Simulation summary

Within DFT (PBE), Li2NbSbSe6 (R-3, No. 148) is found to have a lowest optical phonon at the zone centre (negative if imaginary) of -67.75 cm⁻¹.

YGaN2 (P3m1) was studied in DFT (PBEsol), where its lowest optical phonon at the zone centre (negative if imaginary) equals 119.2 cm⁻¹.

Ba2YNbO6 (P4/mmm) was studied in SevenNet-l3i5 (machine-learned potential), where its lowest optical phonon at the zone centre (negative if imaginary) equals -303.8 cm⁻¹.

CdSnPSb (R3m, No. 160) was studied in PBE+D3(BJ), where its lowest optical phonon at the zone centre (negative if imaginary) equals 40.16 cm⁻¹.

Within r2SCAN meta-GGA, Hg3BN3 (P4/mmm) is found to have a lowest optical phonon at the zone centre (negative if imaginary) of 29.48 cm⁻¹.

Within CHGNet 0.3.0+D3(BJ) (machine-learned potential), wurtzite CdS (P6_3mc, No. 186) ((0001) plane strained biaxially by +3%, remaining dimensions unchanged) is found to have a lowest optical phonon at the zone centre (negative if imaginary) of 63.79 cm⁻¹.

Within PET-OMAD-S (machine-learned potential), defect chalcopyrite ZnIn2Se4 (-1% (001) biaxial strain) is found to have a lowest optical phonon at the zone centre (negative if imaginary) of 64.70 cm⁻¹.

ordered AlP0.75As0.25 (I-42m, No. 121) was studied in GFN1-xTB (tight binding), where its lowest optical phonon at the zone centre (negative if imaginary) equals 100.7 cm⁻¹.

wurtzite CuCl was studied in GFN1-xTB (tight binding), where its lowest optical phonon at the zone centre (negative if imaginary) equals 50.81 cm⁻¹.

Within DFT (PBEsol), tetragonal WSi2 (-1% uniaxial deformation along [100]) is found to have a lowest optical phonon at the zone centre (negative if imaginary) of 266.3 cm⁻¹.

An isolated sheet of GeBi2Te4 (in-plane strain: -1.6%, biaxial) was studied in DFT (PBEsol), where its lowest optical phonon at the zone centre (negative if imaginary) equals 31.90 cm⁻¹.

SrTi2ZrO6 (R32) was studied in SevenNet-l3i5 (machine-learned potential), where its lowest optical phonon at the zone centre (negative if imaginary) equals -197.3 cm⁻¹.

WMoS4 (P-6m2) (at 1 GPa) was studied in SevenNet-0+D3(BJ) (machine-learned potential), where its lowest optical phonon at the zone centre (negative if imaginary) equals 31.20 cm⁻¹.

Within r2SCAN meta-GGA, NaBiO2 (C2/c, No. 15) is found to have a lowest optical phonon at the zone centre (negative if imaginary) of 75.34 cm⁻¹.

Within MACE-MPA-0 (machine-learned potential), PbTi2SnO6 (P4mm, No. 99) (remark: doubtful: it relaxed to a cell whose proportions differ from the given one's by over 8%) is found to have a lowest optical phonon at the zone centre (negative if imaginary) of 70.52 cm⁻¹.

PbSnSeTe (R3m) was studied in SevenNet-l3i5 (machine-learned potential), where its lowest optical phonon at the zone centre (negative if imaginary) equals 34.96 cm⁻¹.